Calculated properties

surface step NH3* + Cl* → NH2* + HCl* on the Al/Ni-terminated (110) face of NiAl
functional: harmonic transition-state theory on r2SCAN+rVV10//rev-vdW-DF2
remark: the same calculation in rev-vdW-DF2 missed its lab check on barriers
log10 of the site-normalized forward rate constant in s⁻¹ at unit coverages, 200 °C: -3.4
log10 of the site-normalized forward rate constant in s⁻¹ at unit coverages, 300 °C: -0.7
log10 of the site-normalized forward rate constant in s⁻¹ at unit coverages, 400 °C: 1.1
log10 of the site-normalized backward rate constant in s⁻¹ at unit coverages, 300 °C: 10.7

amorphous SiO2 surface with an OH density of 4.1 nm⁻², reaction O-H* + HfCp(NMe2)3 → O-Hf(C5H5)(NMe2)2* + HNMe2 (HfCp(NMe2)3 = (cyclopentadienyl)tris(dimethylamido)hafnium) at a full inhibitor layer of 2,2,6,6-tetramethyl-3,5-heptanedione (enol) (bound by Hthd + OH* → C11H19O2* + H2O; 1.4 per nm²), less one molecule per cell,, 1.45 nm² supercell
functional: rev-vdW-DF2//r2SCAN+rVV10
remark: not checked against measurements; one patch of a glass that a learned potential made; the slab has a lower form
reaction energy to the adsorbed products, relative to the separated reactants: -1.54 eV
reaction energy from the separated reactants to the separated products: -1.46 eV

the reaction C2H2* → 2 CH* on Rh(111) precovered with 3.0 CHC per nm², 1.01 nm² cell
functional: RPBE//rev-vdW-DF2
Ea from the adsorbed reactant: 0.90 eV
ETS − E(separately adsorbed products): 1.50 eV

amorphous InGaZnO4, Zn atom (bonded to 5 O; 2.69 Å from the defect) at interstitial H (charge +1; as a hydroxyl; nearest metals Ga at 2.4 Å, Zn at 2.5 Å, Zn at 2.7 Å, Zn at 2.8 Å and Ga at 3.0 Å)
functional: DFT-r2SCAN
remark: such values missed their lab check; a learned potential made the glass
C_Q (e²qQ/h) of ⁶⁷Zn: -16.8 MHz
EFG asymmetry parameter η: 0.73

asymmetric 43.1° grain boundary (3 -15 5)/(13 -9 3) (Σ37) in bcc Mo
functional: DFT-PBEsol
remark: not checked against measurements
interfacial energy of the grain boundary: 2.28 J m⁻²

single gas-phase pair of neutral N and Cs atoms, lowest electronic state identified
functional: scalar-relativistic r2SCAN
highest occupied molecular orbital energy at a separation of 0.2 Å: -2.34 eV
highest occupied molecular orbital energy at a separation of 0.25 Å: -1.99 eV
highest occupied molecular orbital energy at a separation of 0.3 Å: -3.20 eV
highest occupied molecular orbital energy at a separation of 0.35 Å: -3.58 eV
highest occupied molecular orbital energy at a separation of 0.4 Å: -3.74 eV
highest occupied molecular orbital energy at a separation of 0.45 Å: -3.59 eV

bare Ag(111) substrate, ordered monolayer of the thiol C4H10S (R-SH → RS* + ½ H2, R = butyl), 2-molecule cell, 3.97 molecules/nm²
functional: BEEF-vdW on rev-vdW-DF2 geometries
remark: not checked against measurements; without the metal adatoms that real thiolates bind
ΔE_rxn per molecule (vs uncoated surface + gas, negative if favourable): -0.59 eV

Cu_4 on clean monoclinic ZrO2(-111), most stable structure located, not reacted with the substrate
functional: HSE06+D3(BJ)//r2SCAN+rVV10
remark: the same calculation in r2SCAN+rVV10 missed its lab check
Eb = [n E_adatom/slab − E_cluster/slab − (n − 1) E_slab]/n: 1.03 eV
average binding energy per atom of the supported cluster, free-atom reference (positive = bound): 2.30 eV
fragmentation energy into adsorbed clusters of 2 and 2 atoms: 0.89 eV

monoclinic hafnia (space group P2_1/c, monoclinic), vanadium-on-Hf substitution, total spin moment of 1 μB in the +2 charge state and 0 μB in the +1 charge state
functional: HISS
remark: the same atoms are lower as another defect; the host also self-traps holes; such values missed their lab check
vertical optical ionization energy, hole to the valence band, initial charge state +2: 2.23 eV

a-Si3N4 with 4.3 NH2/nm² and 4.3 NH/nm², trichloro(cyclopentadienyl)hafnium adsorbed on a full inhibitor layer of acetic acid (bound by AcOH + NH2* → C2H3O2* + NH3; 4.3 per nm²), less one molecule per cell,, 1.16 nm² supercell
functional: transition-state theory on HSE06-D3(BJ)//r2SCAN+rVV10
remark: not checked against measurements; one patch of a glass that a learned potential made; the slab has a lower form; with estimated vibrations
Arrhenius desorption activation energy of the intact molecule at 250 °C: 1.54 eV
decadic logarithm of the molecular desorption rate constant in s⁻¹ at 150 °C: 1.2
decadic logarithm of the molecular desorption rate constant in s⁻¹ at 250 °C: 4.7
decadic logarithm of the molecular desorption rate constant in s⁻¹ at 350 °C: 7.1

aqueous [ZnF3(OH)]²⁻ ion, tetrahedral, S = 0
functional: B3LYP-D4/C-PCM with no outer waters
Zn-F distance: 1.953 Å
Zn–OH distance: 1.951 Å

hydroxylated α-Al2O3(0001), with 15.3 bridging OH per nm², reaction O-H* + ZnEt2 → O-ZnEt* + C2H6 (first ligand exchange), 1.37 nm² cell
functional: HSE06-D3(BJ)//r2SCAN+rVV10
remark: not checked against measurements
adsorption energy before reaction (negative if bound): -1.01 eV
reaction energy from separated reactants to separated products: -1.68 eV
energy of the adsorbed products relative to the separated reactants, before desorption: -2.02 eV
ΔE_des of the gaseous product: 0.34 eV

t-Hf0.5Zr0.5O2 (110) slab in vacuum (P42/nmc, 6 cation layers), indexed on a 3.6 × 3.6 × 5.2 Å cell, Hf and Zr in alternate planes, in-plane lattice relaxed, with areas as cut, bare
functional: r2SCAN+rVV10
remark: not checked against measurements
average bond length d_avg in cation layer 1 from the surface (mean of both sides of the slab): 2.064 Å
average bond length d_avg in cation layer 2 from the surface (mean of both sides of the slab): 2.141 Å
average bond length d_avg in cation layer 3 from the surface (mean of both sides of the slab): 2.152 Å

diamond cubic Si (space group Fd-3m), Ge on Si's site next to interstitial Cr, charge +1, spin 5/2, about C2v symmetry, nucleus: Si with 4 Si at 2.35 to 2.42 Å and 1 Cr at 2.74 Å, 2.74 Å from the atom with the most spin
functional: r2SCAN on HSE06 geometries
remark: the isotropic part lacks core polarization
isotropic HFCC of ²⁹Si: 2.14 MHz
anisotropic part b of the silicon-29 hyperfine interaction (where A∥ = a + 2b): -1.67 MHz

lone potassium atom on a free-standing one-layer 1H-WSe2 membrane with a small pore of two neighbouring missing Se columns
functional: r2SCAN+rVV10
remark: this method missed its lab check
E_sheet + E_free atom − E_sheet+atom at the most stable site: 2.75 eV
ETS (through-sheet penetration, free atom = 0): -0.59 eV
adsorption energy at the most stable site relative to bulk K, negative if more stable than the bulk: -1.83 eV
transition-state energy for passing through the sheet, relative to bulk K: 0.33 eV
energy at the global minimum site vs. adatom on the pristine sheet: -1.53 eV
energy difference between the penetration transition state and an adatom on the pristine sheet, positive if the transition state is higher: 0.63 eV

HfF4 adsorbed on hydroxylated anatase TiO2(001), with 4.7 terminal OH per nm², coverage 0.78 per nm², intact
functional: r2SCAN+rVV10
remark: the real surface's reconstruction is left out
slab deformation energy: 4.00 eV
E(adsorbate in adsorbed geometry) − E(relaxed free adsorbate): 4.17 eV
interaction energy between the deformed adsorbate and the deformed surface: -10.66 eV
nonlocal dispersion component of E_ads: -0.57 eV
zero-point energy change upon adsorption (ΔZPE): 0.05 eV
highest harmonic vibrational frequency of the adsorbate: 633 cm⁻¹